At the SevenNet-0 (machine-learned potential) level, the neutral Va(Ta) defect (site 1 of 2) in monoclinic Ta2HfMgO8 in C2 (24-atom cell, chemical potentials of the pure elements) shows a formation energy of 15.7 eV.
At the MS2 level, a neutral Ru-on-Ta antisite in TaRuCo2 in P4/mmm (32-atom cell, from the pure elements) (remark: doubtful: it includes the strain energy of another functional's geometry) shows a formation energy of 2.0 eV.
According to PET-MAD-S 1.6 (machine-learned potential), the neutral Al(Ga) defect (site 1 of 2) in rhombohedral AlGa2InSb4 in R3m (32-atom cell, chemical potentials of the pure elements) has a formation energy of 0.0 eV.
According to DFT (LDA), the neutral Al(In) defect (site 2 of 3) in rhombohedral AlIn3O6 in R3 (40-atom cell, chemical potentials of the pure elements) (remark: doubtful: it includes the strain energy of another functional's geometry) has a formation energy of -2.7 eV.
According to DFT-PBEsol, the neutral Va(Mo) defect in trigonal MoW2 in P-3m1 (Mo-rich limit, 27-atom supercell) has a formation energy of 3.4 eV.
At the DFT-PBE level, the neutral Va(Fe) defect in B2 FeCo in Pm-3m (Fe-rich limit, 32-atom supercell) shows a formation energy of 1.7 eV.
According to PET-MAD-S 1.6 (machine-learned potential), the neutral Va(N) defect in hexagonal molybdenum mononitride in P6_3/mmc (Mo-rich limit, 32-atom supercell) has a formation energy of 0.4 eV.
At the MACE-MPA-0 (machine-learned potential) level, a neutral O interstitial in GeSi4 in C2 (30-atom cell, Ge-rich) shows a formation energy of -2.6 eV.
At the RPBE level, a neutral Ta vacancy in Ti2TaVSi4 in Pmm2 (32-atom cell, from the pure elements) (remark: doubtful: it includes the strain energy of another functional's geometry) shows a formation energy of 1.4 eV.
According to PET-OMat-S (machine-learned potential), a neutral Ge vacancy (site 1 of 3) in Ge3Si3N8 in Pm (28-atom cell, from the pure elements) has a formation energy of 8.7 eV.
According to DFT-PBE, the neutral Va(Na) defect in tetragonal AgNaTe in P4/nmm (24-atom cell, chemical potentials of the pure elements) has a formation energy of 1.7 eV.
According to DFT-PBEsol, the neutral W(Ti) defect (site 1 of 2) in tetragonal WTaTi2N2 in P4mm (24-atom cell, chemical potentials of the pure elements) has a formation energy of 0.0 eV.
At the PBE+D3(BJ) level, the neutral S(Te) defect (site 2 of 2) in trigonal Ga4Te2SeS in P3m1 (32-atom cell, chemical potentials of the pure elements) shows a formation energy of -0.9 eV.
At the MACE-MPA-0 (machine-learned potential) level, the neutral Va(O) defect (site 2 of 4) in monoclinic Ta2YLaO8 in P2 (24-atom cell, chemical potentials of the pure elements) shows a formation energy of 6.4 eV.
According to optB86b-vdW, a neutral Sc vacancy in ScCl3 in R-3 (under +1.5% of biaxial strain in the (0001) plane, 32-atom cell, Cl-rich) (remark: doubtful: it includes the strain energy of another functional's geometry) has a formation energy of 2.2 eV.
According to DFT-r2SCAN, the neutral Si(i) defect in rhombohedral HfSiC2 in R3m (28-atom cell, chemical potentials of the pure elements) (remark: doubtful: it includes the strain energy of another functional's geometry) has a formation energy of 1.9 eV.
According to DFT-PBEsol, the neutral Va(Ta) defect in orthorhombic Ti3TaSi4 in Pmmm (32-atom cell, chemical potentials of the pure elements) has a formation energy of 1.3 eV.
At the PET-OMat-S (machine-learned potential) level, the neutral Va(S) defect (site 2 of 2) in orthorhombic GaNiS2Br2 in Pmm2 (24-atom cell, chemical potentials of the pure elements) (remark: doubtful: it includes the strain energy of another functional's geometry) shows a formation energy of 0.5 eV.
According to SevenNet-0+D3(BJ) (machine-learned potential), the neutral Va(W) defect (site 1 of 4) in triclinic W4S5Se3 in P1 (24-atom cell, chemical potentials of the pure elements) has a formation energy of 3.6 eV.
At the MACE-MPA-0 (machine-learned potential) level, the neutral Ge(Si) defect (site 1 of 2) in orthorhombic GeSi3O8 in Cmmm (24-atom cell, chemical potentials of the pure elements) shows a formation energy of 3.1 eV.
According to DFT-PBE, a neutral S-on-Se antisite in a sheet of TiSSe (36-atom cell, from the pure elements) has a formation energy of -0.3 eV.
At the DFT-PBEsol level, the neutral Zn(Hf) defect in cubic ZnIrHfCa in F-43m (32-atom cell, chemical potentials of the pure elements) shows a formation energy of 0.8 eV.
According to MACE-MPA-0 (machine-learned potential), a neutral Mg vacancy (site 2 of 4) in Mg6O5S in P2/m (24-atom cell, from the pure elements) has a formation energy of 3.9 eV.
According to DFT-r2SCAN, a neutral N interstitial in willemite-II Si3N4 in I-43d (28-atom cell, N-rich) (remark: doubtful: it includes the strain energy of another functional's geometry) has a formation energy of 5.2 eV.
According to vdW-DF2, the neutral Va(O) defect (site 5 of 10) in triclinic In4AsPO10 in P1 (32-atom cell, chemical potentials of the pure elements) (remark: doubtful: it includes the strain energy of another functional's geometry) has a formation energy of 1.7 eV.
At the MACE-MPA-0 (machine-learned potential) level, the neutral Va(O) defect (site 1 of 3) in orthorhombic dibarium silicate in Pnma (28-atom cell, chemical potentials of the pure elements) shows a formation energy of 5.7 eV.
According to DFT (LDA), a neutral O vacancy in antiperovskite Li3OBr in Pm-3m (40-atom cell, from the pure elements) (remark: doubtful: it includes the strain energy of another functional's geometry) has a formation energy of 6.8 eV.
At the PET-OMat-S (machine-learned potential) level, the neutral Cd(Sn) defect in stannite copper cadmium tin selenide in I-42m (32-atom cell, chemical potentials of the pure elements) shows a formation energy of 0.3 eV.
According to DFT (LDA), the neutral Ta(W) defect in hexagonal WTaS4 in P-6m2 (24-atom cell, chemical potentials of the pure elements) (remark: doubtful: it includes the strain energy of another functional's geometry) has a formation energy of -0.7 eV.
According to rev-vdW-DF2, the neutral Se(P) defect in monoclinic AlPSe4 in C2 (36-atom cell, chemical potentials of the pure elements) has a formation energy of 1.9 eV.
According to DFT-PBE, the neutral Va(Ge) defect (site 1 of 2) in rhombohedral SnGeSi3 in R3m (30-atom cell, chemical potentials of the pure elements) (remark: doubtful: it includes the strain energy of another functional's geometry) has a formation energy of 2.9 eV.
According to DFT-r2SCAN, the neutral Rh(Na) defect in O3-RhNaO2 (-3% biaxial (0001) strain, 28-atom supercell, elemental reference states) (remark: doubtful: it includes the strain energy of another functional's geometry) has a formation energy of 4.7 eV.